Simulation summary

cubic LuMn6Se8 in Fm-3m, uniaxial [111] strain of +2%, laterally clamped by HSE06 (remark: not the ground state) -> calculated band gap 0.00 eV
tetragonal KSrAs in P4/nmm by LAK -> calculated band gap 1.47 eV
orthorhombic FeCo3 in Pmmn by PBEsol -> calculated band gap 0.00 eV
orthorhombic BeZnTe2 in Pna2_1 by AM05 -> calculated band gap 1.97 eV
tetragonal Y3O4At in P4/mmm, cell parameters taken from La3O4At by LC-ωPBE -> calculated band gap 7.45 eV
monoclinic CdGeZn2O4 in P2/m, cell parameters taken from CdSnZn2O4 by HSE06 -> calculated band gap 1.75 eV
Au3GaTe4 in I-42m by WC -> calculated band gap 0.00 eV
tetragonal Ca2LuCo7P3 in I-4m2 by HSE06 (remark: doubtful: the cell isn't fully relaxed) -> calculated band gap 0.00 eV